PET-MAD scaled to r²SCAN, in a cluster expansion on structures that the potential relaxed and DFT didn't predicts that hexagonal SrPd3Zn2 (P6/mmm) (pair: Pd Zn) has a disordering temperature T_dis (DFT-scaled MLIP-CE) of 3170 K, a fractional antisite occupancy at 1000 K from a cluster expansion fitted to a machine-learning interatomic potential and scaled to DFT of 0.1 % and an E_ord (MLIP-CE, scaled to DFT) of 152 meV per atom.
PET-OMATPES scaled to r²SCAN, in a cluster expansion on structures that the potential relaxed and DFT didn't gives cubic LiNiAl2 (Fm-3m) (pair: Li Ni) a disordering temperature T_dis (DFT-scaled MLIP-CE) of 3322 K, a T for full site disorder (MLIP-based CE, DFT-scaled) of 3624 K, a fractional antisite occupancy at 1000 K from a cluster expansion fitted to a machine-learning interatomic potential and scaled to DFT of 0.0 % and an E_ord (MLIP-CE, scaled to DFT) of 90 meV per atom.
PET-MAD scaled to r²SCAN, in a cluster expansion on structures that the potential relaxed and DFT didn't predicts that orthorhombic Ba3Al2Si2 (Immm) (pair: Al Si) has a disordering temperature T_dis (DFT-scaled MLIP-CE) of 1450 K, a fractional antisite occupancy at 1000 K from a cluster expansion fitted to a machine-learning interatomic potential and scaled to DFT of 8.0 % and an E_ord (MLIP-CE, scaled to DFT) of 59 meV per atom.